Simulation summary

Calculations on Ba2 S5 Zr2 (P4/mmm, tetragonal) with DFT-r2SCAN yield a bulk modulus B_0 of 63 GPa.

Calculations on Al1 N1 V2 (P6₃/mmc, hexagonal) with PET-OMat-S (machine-learned potential) yield a bulk modulus B_0 of 163 GPa.

With PET-OMat-S (machine-learned potential), we obtain for Ba2PbAl (R3m) a bulk modulus B_0 of 14 GPa.

With DFT-HSE06, we obtain for Bi1 Fr1 K1 Na1 (P3̄m1, trigonal) a bulk modulus B_0 of 9 GPa.

Calculations on ordered BeGe₀.₅Si₀.₅As₂ (I4̄, tetragonal) with PET-OMat-S (machine-learned potential) yield a bulk modulus B_0 of 72 GPa.

With PET-OMat-S (machine-learned potential), we obtain for ordered Zr₀.₅Ti₀.₅NiAuAl (P3m1, trigonal) a bulk modulus B_0 of 138 GPa.

With MACE-MPA-0 (machine-learned potential), we obtain for Cr1 Zn1 (P4/nmm, tetragonal) (on the lattice of CrAl) a bulk modulus B_0 of 75 GPa.

With DFT-PBEsol, we obtain for Mn1 Ni3 Se2 Te2 (Cmm2, orthorhombic) a bulk modulus B_0 of 57 GPa.

With DFT-PBEsol, we obtain for Lu3ZrAs4 (Cmmm) (on the lattice of Y3ZrAs4) a bulk modulus B_0 of 77 GPa.

Calculations on niobium tetrafluoride (I4/mmm, tetragonal) with r²SCAN+rVV10 yield a bulk modulus B_0 of 57 GPa.

Calculations on Cu2 In1 S2 Se1 (Cc, monoclinic) with PET-OMAD-S (machine-learned potential) yield a bulk modulus B_0 of 74 GPa.

Calculations on F1 H1 La2 S2 (P6̄m2, hexagonal) (on the lattice of La2Se2HF) with PET-MAD-S 1.6+D3(BJ) (machine-learned potential) yield a bulk modulus B_0 of 62 GPa.